(110) tetragonal Al4 Cu1 Ir3 surface [P4/mmm], 4.2 Å film | r2SCAN meta-GGA (remark: doubtful) | electronic DOS in a window of about ±0.2 eV centered on the Fermi energy 0.495 states/eV per atom
tetragonal Ir1 La1 Pt1 Si2 [P4/nmm] | r2SCAN meta-GGA | electronic DOS in a window of about ±0.2 eV centered on the Fermi energy 0.299 states/eV per atom
(100) tetragonal Rh1 Sn1 Sr1 surface [P4/nmm], 9.0 Å film | HSE06 hybrid DFT | electronic DOS in a window of about ±0.2 eV centered on the Fermi energy 0.338 states/eV per atom
(110) tetragonal Co1 Pt2 surface [I4/mmm], 7.6 Å film | GAM | electronic DOS in a window of about ±0.2 eV centered on the Fermi energy 1.268 states/eV per atom | spin polarisation of the electronic states near the Fermi level -65.45 % | maximum spin magnetic moment on a single atom 2.215 μB